Calculated properties

In<sub>2</sub>Ga<sub>3</sub>As<sub>5</sub> (C2, #5) | DFT (PBEsol) (remark: doubtful) | polycrystalline shear modulus in the Voigt-Reuss-Hill approximation 31.03 GPa | Young's modulus (Voigt–Reuss–Hill average) 78.85 GPa | Poisson's ratio (Voigt–Reuss–Hill average) 0.271 | empirically estimated Vickers hardness 4.685 GPa | longitudinal sound speed in the polycrystalline material 4.265 km s⁻¹ | transverse acoustic velocity v<sub>T</sub> in polycrystalline form 2.392 km s⁻¹
Sr<sub>4</sub>Al<sub>3</sub>GaSi<sub>4</sub>H<sub>4</sub> (P3m1, #156) | HSE06@PBE | calculated E<sub>g</sub> 0.94 eV